Computed values

Crystal & Space group & Theory & Remark & Result & measured \\
\hline
Mn$_{7}$Ni$_{2}$Al$_{7}$ & P4/mmm, #123 & DFT-r2SCAN & the magnetic order is undecided & largest local moment 3.78 Bohr magnetons; net magnetization 0.12 T; Fermi-level spin polarization magnitude 6 %; FM stabilisation energy against the most favourable competing order -95 meV per magnetic atom & - \\
FeNi$_{15}$Cu$_{4}$ & P4/n, #85 & DFT-r2SCAN & the magnetic order is undecided & largest local moment 3.11 Bohr magnetons; net magnetization 0.74 T; Fermi-level spin polarization magnitude 70 %; FM stabilisation energy against the most favourable competing order 4 meV per magnetic atom & - \\
NpZrC2 & R-3m & DFT-r2SCAN & - & largest local moment 2.45 Bohr magnetons; net magnetization 0.00 T; Fermi-level spin polarization magnitude 0.00 %; FM stabilisation energy against the most favourable competing order -22 meV per magnetic atom & - \\
Fe$_{4}$Co$_{2}$GaBi$_{2}$ & Cmcm, #63 & DFT-r2SCAN & - & largest local moment 3.00 Bohr magnetons; net magnetization 1.17 T; Fermi-level spin polarization magnitude 20 % & - \\
Ca13Pb2Ti15Tc2O48 & P1 & DFT-r2SCAN & the magnetic order is undecided & largest local moment 0.90 Bohr magnetons; FM stabilisation energy against the most favourable competing order 0.0 meV per magnetic atom & - \\
V$_{6}$O$_{7}$ & R$\bar{3}$, #148 & DFT-HSE06 & - & largest local moment 2.03 Bohr magnetons; net magnetization 0.00 T & - \\
La19Ni11O40 & P1 & r2SCAN+U & the magnetic order is undecided & largest local moment 1.63 Bohr magnetons; net magnetization 0.06 T; FM stabilisation energy against the most favourable competing order -36 meV per magnetic atom & - \\
Li5NiCo3Si3O12 & Pc & r2SCAN+U & - & largest local moment 2.52 Bohr magnetons; net magnetization 0.00 T; FM stabilisation energy against the most favourable competing order -3.9 meV per magnetic atom & - \\
LiNiVO4 & Imma & DFT-r2SCAN & - & largest local moment 1.61 Bohr magnetons; net magnetization 0.00 T; FM stabilisation energy against the most favourable competing order -7 meV per magnetic atom & - \\
TiV$_{2}$CrTc$_{2}$ & Cmmm, #65 & DFT-r2SCAN & the magnetic order is undecided & largest local moment 1.93 Bohr magnetons; net magnetization 0.17 T; Fermi-level spin polarization magnitude 50 %; FM stabilisation energy against the most favourable competing order 0.0 meV per magnetic atom & - \\
Mn$_{2}$FeRh$_{4}$Pb & Pmmn, #59 & DFT-r2SCAN & - & largest local moment 3.97 Bohr magnetons; net magnetization 1.37 T; Fermi-level spin polarization magnitude 99 %; FM stabilisation energy against the most favourable competing order 49 meV per magnetic atom & - \\
ZnMnTeO6 & P-31c & r2SCAN+U & - & largest local moment 2.59 Bohr magnetons; net magnetization 0.00 T; FM stabilisation energy against the most favourable competing order -2 meV per magnetic atom & - \\
Sn$_{3}$Nb$_{7}$O$_{20}$ & C2/c, #15 & DFT-r2SCAN & the magnetic order is undecided & largest local moment 0.27 Bohr magnetons; net magnetization 0.03 T; Fermi-level spin polarization magnitude 56 % & - \\
Y$_{5}$MnGa$_{3}$ & P6$_{3}$/mcm, #193 & DFT-r2SCAN & - & largest local moment 4.31 Bohr magnetons; net magnetization 0.00 T; Fermi-level spin polarization magnitude 0.00 %; FM stabilisation energy against the most favourable competing order -47 meV per magnetic atom & - \\
NbCr$_{4}$N & P4/nmm, #129 & DFT-r2SCAN & - & largest local moment 2.60 Bohr magnetons; net magnetization 0.00 T; Fermi-level spin polarization magnitude 0.00 %; FM stabilisation energy against the most favourable competing order -262 meV per magnetic atom & - \\
Ta$_{13}$O$_{33}$ & C2, #5 & DFT-r2SCAN & - & largest local moment 0.73 Bohr magnetons; net magnetization 0.00 T; FM stabilisation energy against the most favourable competing order -4 meV per magnetic atom & - \\
Ti$_{2}$CuAu$_{3}$In$_{2}$ & P$\bar{4}$m2, #115 & DFT-HSE06 & - & largest local moment 0.98 Bohr magnetons; net magnetization 0.00 T & - \\
Rb$_{10}$LaIr$_{9}$O$_{30}$ & R$\bar{3}$m, #166 & DFT-r2SCAN & the magnetic order is undecided & largest local moment 0.93 Bohr magnetons; net magnetization 0.00 T & - \\
Ni$_{5}$GeSb & Cmcm, #63 & DFT-r2SCAN & the magnetic order is undecided & largest local moment 0.40 Bohr magnetons; net magnetization 0.08 T; Fermi-level spin polarization magnitude 53 %; FM stabilisation energy against the most favourable competing order 0.0 meV per magnetic atom & - \\
KTcO3 & Cmmm & DFT-r2SCAN & the magnetic order is undecided & largest local moment 0.42 Bohr magnetons; net magnetization 0.00 T; Fermi-level spin polarization magnitude 0.00 %; FM stabilisation energy against the most favourable competing order -1 meV per magnetic atom & - \\
Y2Co17 & R-3m & DFT-r2SCAN & - & largest local moment 1.97 Bohr magnetons; net magnetization 1.41 T; Fermi-level spin polarization magnitude 66 %; FM stabilisation energy against the most favourable competing order 98 meV per magnetic atom & saturation magnetisation 1.26 T (Th2Zn17 type) \\
Ti$_{3}$Ge & I4/mmm, #139 & DFT-r2SCAN & - & largest local moment 0.65 Bohr magnetons; net magnetization 0.00 T; Fermi-level spin polarization magnitude 0.00 %; FM stabilisation energy against the most favourable competing order -12 meV per magnetic atom & - \\
NaLi$_{2}$Sc$_{6}$W$_{9}$Mo$_{4}$ & P4/mmm, #123 & DFT-r2SCAN & the magnetic order is undecided & largest local moment 0.47 Bohr magnetons; net magnetization 0.08 T; Fermi-level spin polarization magnitude 16 %; FM stabilisation energy against the most favourable competing order 0.0 meV per magnetic atom & - \\
KGd3S4F2 & P-3m1 & r2SCAN+rVV10 & the magnetic order is undecided & largest local moment 6.96 Bohr magnetons; net magnetization 1.09 T; FM stabilisation energy against the most favourable competing order -1 meV per magnetic atom & - \\